Nb3MoRu2 (space group P4/mmm, no. 123) by r2SCAN+rVV10 (remark: doubtful) → N(E) within ~0.2 eV of EF 0.700 states/eV per atom
Hf5WCo4 (space group P4/mmm, no. 123) by r2SCAN → formation energy from the elements -0.29 eV atom⁻¹
CsInS2 (space group R-3m, no. 166) by r2SCAN → CBM effective mass 0.24 m_0
Cd4S3Se (space group Pm), +4.5% shear strain between [100] and [001] by r2SCAN → CBM effective mass 0.14 m_0
CH6BF4N3 (space group R3m, no. 160) by mTASK (remark: doubtful) → direction-averaged hole mass mh (harmonic mean) 5.628 m_0
Ir2CoPt (space group P4mm, no. 99), spiral magnetic structure, 90° turn angle by LDA → calculated bandgap 0.00 eV
Fe2Co2Cu5Au3 (space group Cm, no. 8), under biaxial strain of -1.5% in the (001) plane by MACE-MPA-0 (machine-learned potential) → average volume per atom 13.4 A^3/atom
WPd2Cu (space group Fmmm) by PBEsol (remark: doubtful: it relaxed to a cell whose proportions differ from the given one's by over 8%) → formation energy from the elements 0.06 eV atom⁻¹
Sc3S4 (space group Cmmm) by N12-SX → N(E) within ~0.2 eV of EF 0.210 states/eV per atom
SNF (space group P-421c), at 2 GPa by PET-OMat-S+D3(BJ) (machine-learned potential) → average volume per atom 13.2 A^3/atom
Nb2VAu2 (space group I4/mmm) by PBEsol → single-crystal elastic constant C33 259.6 GPa, single-crystal elastic constant C44 38.17 GPa, νH 0.387, polycrystalline longitudinal elastic wave velocity vl 4.539 km s⁻¹, speed of sound (shear waves, polycrystal) 1.948 km s⁻¹, Debye temperature from elastic constants 258.1 K
AgNaTa2O6 (space group Amm2, no. 38) by PBEsol (remark: doubtful) → direction-averaged hole mass mh (harmonic mean) 1.682 m_0
Ni12AlP3 (space group P4/mmm, no. 123) by PBEsol → average volume per atom 10.4 A^3/atom
Ti4InSiC2 (space group P-6m2, no. 187) by PET-OMAD-S (machine-learned potential) → average volume per atom 13.6 A^3/atom
BiCN2F (space group Cmcm) by PBEsol → Debye temperature from elastic constants 343.2 K
Mg2PbZnTe4 (space group Pm, no. 6), cell parameters taken from Mg2HgZnTe4 by HSE06 → CBM effective mass 0.23 m_0